Ni<sub>7</sub>W<sub>6</sub> (10-11) (#166), t<sub>film</sub> = 12.1 Å / r²SCAN / average distance from each atom to its closest neighbor 2.448 Å / height difference between the highest and lowest nuclei in the film 11.49 Å / closest atom–atom distance 2.307 Å
wurtzite-stannite CZSiS, Cu-site Sb, 1/8 substitution / HSE / substitution energy 3.52 eV